Computed values

At the vdW-DF-cx level, C14 ZrMn2 (P63/mmc) (ferromagnetic) shows a D(E) averaged from about 0.4 eV below to about 0.4 eV above E_F of 1.301 states/eV per atom, a spin polarization around the Fermi energy of 12.12 % and a maximum site-projected spin moment of 0.859 μ_B. According to DFT (LDA), Ti3NbSi8 (Amm2) has a D(E) averaged from about 0.4 eV below to about 0.4 eV above E_F of 0.327 states/eV per atom. According to DFT (PBE), L10 MnNi (P4/mmm) (at 3 GPa) (remark: doubtful: the run may have ended in a false, metastable or unconverged electronic or spin state) has a D(E) averaged from about 0.4 eV below to about 0.4 eV above E_F of 0.906 states/eV per atom and a maximum site-projected spin moment of 2.955 μ_B. According to DFT (r2SCAN), VTaC2 (P-6) (at 20 GPa) (remark: doubtful: the average over energy may be far from the value at the Fermi level itself, and can even change the other way) has a D(E) averaged from about 0.4 eV below to about 0.4 eV above E_F of 0.393 states/eV per atom. According to DFT (PBE), Hf2Zr4C3N3 (C2/m) has a D(E) averaged from about 0.4 eV below to about 0.4 eV above E_F of 0.250 states/eV per atom. At the DFT (PBE) level, TiReS2Se2 (P3m1) (remark: doubtful) shows a D(E) averaged from about 0.4 eV below to about 0.4 eV above E_F of 0.554 states/eV per atom and a spin polarization around the Fermi energy of 15.35 %. According to WC, D88 pentatitanium trisilicide has a D(E) averaged from about 0.4 eV below to about 0.4 eV above E_F of 0.662 states/eV per atom. According to DFT (PBE), NbWV2O8 (P2/m) (-0.75% uniaxial strain along [100]) has a D(E) averaged from about 0.4 eV below to about 0.4 eV above E_F of 0.498 states/eV per atom, a spin polarization around the Fermi energy of 69.49 %, a maximum site-projected spin moment of 1.632 μ_B, a strain energy of 0.318 meV/atom and a stress along the uniaxial loading direction (positive for tension) of -1.103 GPa. At the DFT (PBEsol) level, AuCuAl4 (Cccm) (uniaxially strained by +2.4% along [100], zero transverse strain) shows a D(E) averaged from about 0.4 eV below to about 0.4 eV above E_F of 0.360 states/eV per atom, a strain energy of 4.374 meV/atom and a stress along the uniaxial loading direction (positive for tension) of 3.404 GPa. According to LAK, WMoAl10 (P312) has a D(E) averaged from about 0.4 eV below to about 0.4 eV above E_F of 0.172 states/eV per atom. According to DFT (PBE), Fe2PtPd (P4/mmm) (spins alternating (001) planes) has a D(E) averaged from about 0.4 eV below to about 0.4 eV above E_F of 0.971 states/eV per atom, a maximum site-projected spin moment of 2.997 μ_B and an energy difference E − E(FM start) of 42.21 meV per Fe atom. At the WC level, W2RuFe3 (Ama2) (+1% equibiaxial strain in (010)) (remark: doubtful) shows a D(E) averaged from about 0.4 eV below to about 0.4 eV above E_F of 1.156 states/eV per atom, a spin polarization around the Fermi energy of 6.42 % and a maximum site-projected spin moment of 1.248 μ_B. According to DFT (PBEsol), ordered Hf0.125Ti0.875Si (Pm) (uniaxially strained by +1% along [010], zero transverse strain) has a D(E) averaged from about 0.4 eV below to about 0.4 eV above E_F of 0.392 states/eV per atom, a strain energy of 1.191 meV/atom and a stress along the uniaxial loading direction (positive for tension) of 2.692 GPa. According to DFT (PBE), Li3SbTe4 (Amm2) has a D(E) averaged from about 0.4 eV below to about 0.4 eV above E_F of 0.231 states/eV per atom and a relative energy vs. I-42m ordering of -1.896 meV/atom. According to DFT (PBE), HfZrTi2Ir4Si4 (Pm) has a D(E) averaged from about 0.4 eV below to about 0.4 eV above E_F of 0.602 states/eV per atom. At the DFT (PBE) level, PbSiGe2 (Ima2) (Ima2 site ordering) shows a D(E) averaged from about 0.4 eV below to about 0.4 eV above E_F of 0.138 states/eV per atom. At the DFT (PBE) level, Pt3Sb2Se2 (I213) (in the Pt3Bi2Se2 lattice) shows a D(E) averaged from about 0.4 eV below to about 0.4 eV above E_F of 0.323 states/eV per atom. At the r2SCAN+rVV10 level, LuCo4B (P6/mmm) (no spin) shows a D(E) averaged from about 0.4 eV below to about 0.4 eV above E_F of 1.271 states/eV per atom. At the DFT (PBEsol) level, CuZn5O6 (P3m1) (remark: doubtful) shows a D(E) averaged from about 0.4 eV below to about 0.4 eV above E_F of 0.243 states/eV per atom, a spin polarization around the Fermi energy of -18.83 % and a maximum site-projected spin moment of 0.183 μ_B. According to vdW-DF, Nb3VO8 (Cmmm) (-3% uniaxial strain along [010]) (remark: not the ground state) has a D(E) averaged from about 0.4 eV below to about 0.4 eV above E_F of 0.473 states/eV per atom, a spin polarization around the Fermi energy of 34.05 % and a maximum site-projected spin moment of 2.028 μ_B. At the DFT (PBE) level, Mo3Fe3N (Fd-3m) (remark: not the ground state) shows a D(E) averaged from about 0.4 eV below to about 0.4 eV above E_F of 1.034 states/eV per atom. At the DFT (r2SCAN) level, MnFe2Pd4Ni5 (Pmm2) ((001)-plane biaxial strain: +2%, cell clamped out of plane) shows a D(E) averaged from about 0.4 eV below to about 0.4 eV above E_F of 0.573 states/eV per atom, a spin polarization around the Fermi energy of -50.12 % and a maximum site-projected spin moment of 3.846 μ_B. At the PBE+D3(BJ) level, Ta3WS8 (Imm2) (-1.2% biaxial strain in the (010) plane) shows a D(E) averaged from about 0.4 eV below to about 0.4 eV above E_F of 0.500 states/eV per atom, a strain energy of 4.700 meV/atom and a direction-averaged in-plane stress σ_ip (positive for tension) of -3.459 GPa. According to PW91, tantalum diboride (P63/mmc) has a D(E) averaged from about 0.4 eV below to about 0.4 eV above E_F of 0.098 states/eV per atom.